compound & space group & case & functional & remark & result \\
\hline
gas-phase dissociation InMe2(OSiMe3)⁺ → InMe2⁺ + OSiMe3 & - & - & ωB97M-V//ωB97X-D3(BJ) & not checked against measurements & energy of dissociation at 0 K 1.50 eV \\
α-Al2O3 & R-3c & Cl on O's site next to interstitial H, charge 0, atom: Al with 1 H at 1.54 Å, 4 O at 1.79 to 2.30 Å and 1 Cl at 2.38 Å, 1.5 Å from the defect & HSE06 ΔSCF on r2SCAN geometries & such values missed their lab check, which had only other elements & Al 2p core-level shift relative to the perfect crystal -0.22 eV \\
F adatom on H-terminated Si(110), each top Si atom bearing one H & - & coverage of 0.80 nm⁻² & r2SCAN+rVV10 & a bond of the surface opens & shortest F(adsorbate)-Si(surface) bond length 1.61 Å \\
α-quartz silicon dioxide & - & Ag at an interstitial site, charge +2, spin 1/2, about C2 symmetry, nucleus: O with 2 Si at 1.63 to 1.66 Å and 1 Ag at 2.50 Å, 2.5 Å from the atom with the most spin, mean of 2 alike & r2SCAN on HSE06 geometries & in a test radical the isotropic part was over 25% off the all-electron value & ¹⁷O isotropic hyperfine coupling constant -15.5 MHz; b(¹⁷O) in A∥ = a + 2b -5.36 MHz \\